Simulation summary

Compound  Symmetry  System  Theory  Result
Pd6SiC2  No. 174  lattice parameters set to Ti6SiC2 values  GGA-PBEsol  electronic density of states near the Fermi level (within about 0.2 eV) 0.267 states/eV per atom
Cu7Ag2  No. 162  -  SevenNet-l3i5 (machine-learned potential)  volume per atom 13.4 A^3/atom